1. Au4 In1 Sb2 Sn1 (space group I4/mmm): MACE-MPA-0 (machine-learned potential) formation energy per atom -0.11 eV/atom
2. C7 Hf1 Nb2 Ta4 (space group C2/m), neutral point defect V_Ta (site 2 of 2), periodic cell with 28 atoms: r²SCAN-L near-Fermi-level density of states (DOS, window half-width ≈ 0.4 eV) 0.264 states/eV per atom
3. Ge2 Si9 Sn1 (space group Cm), neutral point defect Sn_i, periodic cell with 36 atoms: GFN1-xTB (tight binding) computed energy separation between the highest filled and lowest empty states 0.193 eV
4. Ag3 Au1 (space group C2/m), (010) slab, thickness t = 7.2 Å: DFT (LDA) near-Fermi-level density of states (DOS, window half-width ≈ 0.2 eV) 0.283 states/eV per atom
5. Ca1 Ge2 Zn3 (space group C2/m), (100) slab, thickness t = 7.2 Å: DFT-HSE06 computed band-gap energy 0.00 eV
6. S1 Sn1 Te1 (space group C2), neutral point defect V_S (site 2 of 2), periodic cell with 24 atoms: DFT-PBEsol near-Fermi-level density of states (DOS, window half-width ≈ 0.4 eV) 0.329 states/eV per atom
7. hafnium diselenide (space group C2/m): optB88-vdW volume per atom 25.8 Å3/atom
8. Fe3 Sb2 Ti2 (space group R3m), (11-20) slab, thickness t = 10.4 Å: r²SCAN+rVV10 E_vac − E_CBM 4.12 eV